DFT results

formula & theory & remark & binding energy (positive if they attract) (between neutral defects) [eV] \\
\hline
free-standing 2H-MoS2 monolayer containing Re_Mo beside V_S & DFT-HSE06 & not checked against measurements & 0.96 \\
free-standing 2H-WS2 ML with Hf at one W site and an H atom adsorbed beside it & DFT-HSE06 & the same atoms are lower as another defect; not checked against measurements & 1.68 \\